Calculations on BaSrCaRuO6 (F-43m) with DFT-HSE06 (remark: not the ground state) yield a net magnetic moment μ of 0.20 Bohr magnetons per atom.

With WC, we obtain for TiCoNi2Ge2 (P4mm) a net magnetic moment μ of 0.25 Bohr magnetons per atom.

Calculations on MgCoZn2O6 (R3) (at 5 GPa) with WC yield a net magnetic moment μ of 0.30 Bohr magnetons per atom.

Calculations on ZrVNi2Si4 (P4mm) with PBEsol+SOC yield a net magnetic moment μ of 0.07 Bohr magnetons per atom.

With TM, we obtain for Mn2RuGa (P4/mmm) (at 2 GPa) a net magnetic moment μ of 0.00 Bohr magnetons per atom. Experimentally, Mn2RuGa (C1b, F-43m) has a saturation moment per atom of 0.1 μB (cubic film).

With HSEsol, we obtain for Ti4MnSe8 (R-3m) a net magnetic moment μ of 0.38 Bohr magnetons per atom.

Calculations on UNi2B2C (I4/mmm) (+0.75% [110] uniaxial strain) with DFT-PBEsol yield a net magnetic moment μ of 0.00 Bohr magnetons per atom.

Calculations on HoBi2O4Cl (P4/mmm) with SCAN+rVV10 yield a net magnetic moment μ of 0.50 Bohr magnetons per atom.

With DFT-PBEsol, we obtain for CoNi7 (Fm-3m) ((001) plane strained biaxially by -1.5%, remaining dimensions unchanged) a net magnetic moment μ of 0.74 Bohr magnetons per atom.

With SCAN+rVV10, we obtain for Ru3Co2Rh3 (Pmm2) a net magnetic moment μ of 0.57 Bohr magnetons per atom.

Calculations on TiIrCoAl (F-43m) with PBEsol+SOC yield a net magnetic moment μ of 0.25 Bohr magnetons per atom.

Calculations on Tl2TiFCl4 (P4/mmm) with DFT-HSE06 yield a net magnetic moment μ of 0.12 Bohr magnetons per atom.

Calculations on Mn3Pt (P-4m2) (-0.8% [100] uniaxial strain) with DFT-PBEsol yield a net magnetic moment μ of 0.00 Bohr magnetons per atom.

With DFT-HSE06, we obtain for RbFeCl3 (Pm-3m) (+0.75% [001] uniaxial strain) a net magnetic moment μ of 0.00 Bohr magnetons per atom.

Calculations on Co2Ag3Al3 (P4/mmm) (at 7.5 GPa) with r2SCAN+rVV10 yield a net magnetic moment μ of 0.24 Bohr magnetons per atom.

Calculations on Ti5Cu4Pt (P4/mmm) with r2SCAN+rVV10 yield a net magnetic moment μ of 0.42 Bohr magnetons per atom.

Calculations on MnNiSn (P63/mmc) with HISS yield a net magnetic moment μ of 1.39 Bohr magnetons per atom.

With DFT (LDA), we obtain for TaMoCo8Al2 (P3m1) a net magnetic moment μ of 0.16 Bohr magnetons per atom.

With DFT-HSE06, we obtain for Ba3MnSb2O6 (P-3m1) (at 6 GPa) a net magnetic moment μ of 0.36 Bohr magnetons per atom.

Calculations on FePtF6 (P-31c) (ferromagnetic) with mBEEF yield a net magnetic moment μ of 0.50 Bohr magnetons per atom.

With LDA (VWN), we obtain for Co2PtPd (P4/mmm) (ferromagnetic) a net magnetic moment μ of 1.09 Bohr magnetons per atom.

Calculations on Ba6Re2N6O (R-3) ((0001) plane strained biaxially by +1.6%, remaining dimensions unchanged) with SOGGA yield a net magnetic moment μ of 0.00 Bohr magnetons per atom.

Calculations on VSnO2 (R-3m) with DFT (LDA) yield a net magnetic moment μ of 0.46 Bohr magnetons per atom.

With DFT-HSE06, we obtain for Ag3RuF7 (Cm) a net magnetic moment μ of 0.18 Bohr magnetons per atom.

Calculations on Mn3Pd4 (C2/m) with DFT-r2SCAN (remark: not the ground state) yield a net magnetic moment μ of 1.96 Bohr magnetons per atom.

Calculations on FeIrPtGa (F-43m) with DFT-HSE06 yield a net magnetic moment μ of 0.96 Bohr magnetons per atom.

With DFT-r2SCAN, we obtain for LiCrTe2 (P-3m1) (++− spin pattern) a net magnetic moment μ of 0.25 Bohr magnetons per atom.

With DFT-r2SCAN, we obtain for CoAu7 (I4/mmm) (remark: not the ground state) a net magnetic moment μ of 0.25 Bohr magnetons per atom.

Calculations on MnFe4Pt3 (Pm) (-1% biaxial strain in the (001) plane) with DFT-HSE06 yield a net magnetic moment μ of 0.00 Bohr magnetons per atom.

With DFT-r2SCAN, we obtain for Cr3GaN (Cmcm) (remark: doubtful) a net magnetic moment μ of 0.40 Bohr magnetons per atom.

With DFT-HSE06, we obtain for TiGaO3 (R3c) a net magnetic moment μ of 0.20 Bohr magnetons per atom.

Calculations on Na2ScRuO6 (P4/mmm) (P4/mmm order with 33% unlike pairs) with vdW-DF yield a net magnetic moment μ of 0.00 Bohr magnetons per atom.